PBEsol run on AgCuNiSn (F-43m, no. 216) finished: density of states within about 0.2 eV of the Fermi energy = 0.391 states/eV per atom, average Fermi velocity = 8.452 10⁵ m/s
HSEsol run on Cs2SnI6 (Fm-3m) finished: calculated lowest direct band-gap energy E_dir = 0.948 eV
PET-OMat-S (machine-learned potential) run on ordered Cd0.5Mg0.5Te (P3m1, no. 156) finished: arithmetic mean of the Voigt and Reuss shear moduli = 12.70 GPa, aggregate Young's modulus Y (VRH) = 33.96 GPa, elastic constant C11 = 53.48 GPa, elastic constant C12 = 28.95 GPa, elastic constant C13 = 22.38 GPa, elastic constant C33 = 58.61 GPa
PBE+D3(BJ) run on MgSnO2 (P4mm, no. 99), under an applied pressure of 4 GPa finished: lattice parameter a = 3.830 Å, c-axis lattice parameter = 4.111 Å, mass density = 4.819 g cm⁻³, avg. NN distance r_NN = 2.045 Å, shortest Sn–neighbor distance in the first coordination shell = 2.198 Å, longest Sn–X distance (X = first-shell neighbor) = 2.198 Å
LDA run on monoclinic zirconium dioxide, uniaxially strained by -2% along [001] finished: strain energy = 2.497 meV per atom, tension-positive uniaxial stress = -3.068 GPa
PBEsol run on NaMnO2 (sodium manganese dioxide) (P-1, no. 2), -3.6% biaxial strain in (001), no Poisson relaxation finished: magnetization M = 0.00 μB/atom
r²SCAN run on NiSi (Pmmn), -0.75% uniaxial strain along [100] finished: calculated band-gap energy = 0.00 eV [experiment: unstrained NiSi (Pnma): band gap 0 eV (metallic, no gap)]
PET-MAD-S 1.6+D3(BJ) (machine-learned potential) run on In2GaAlN4 (P3m1), +1.2% uniaxial strain along [0001] finished: strain energy = 1.747 meV per atom, tension-positive uniaxial stress = 3.518 GPa
PBEsol run on Hf5TaN6 (P2/m, no. 10) finished: ⟨d_NN⟩ (Ta site, 6-fold coordination) = 2.234 Å
EAM (force field) run on Fe4CoNi2 (R-3m, no. 166) finished: cell volume per atom = 11.5 Å3/atom
PBE run on B1 scandium nitride, uniaxially strained by +3% along [001] finished: calculated band-gap energy = 0.00 eV [experiment: unstrained ScN (Fm-3m): band gap 0.9 eV]
PET-OMat-S (machine-learned potential) run on HfCoNiSi2 (I-4m2, no. 119) finished: arithmetic mean of the Voigt and Reuss shear moduli = 81.69 GPa, aggregate Young's modulus Y (VRH) = 212.7 GPa, elastic constant C11 = 253.1 GPa, elastic constant C12 = 125.1 GPa, elastic constant C13 = 145.9 GPa, elastic constant C33 = 276.3 GPa
PBEsol run on GeSSe, two-dimensional (2D) nanosheet finished: E_vac − E_F = 5.68 eV
PBE run on Li2VNbO6 (R-3) (remark: doubtful) finished: orientationally averaged effective hole mass (harmonic average) = 2.083 m_0
r²SCAN run on GeSi7 (C2/m), -1.5% biaxial strain in the (010) plane finished: longest Ge–X distance (X = first-shell neighbor) = 2.376 Å, strain component in the direction normal to (010) = 0.755 %
PBE run on FeB-type titanium monosilicide (Pnma, no. 62), ε = +3% along [001], all other strain components zero (remark: without LO-TO splitting) finished: ω_max(Γ) = 432 cm⁻¹